When Au3Co2NiO6 (C2/m, monoclinic) is calculated with GAM (remark: not the ground state; doubtful: it includes the strain energy of another functional's geometry), the energy of mixing ΔE_mix (reference states: AuCoO2 and AuNiO2, both in space group R-3m) is 10.34 meV per atom.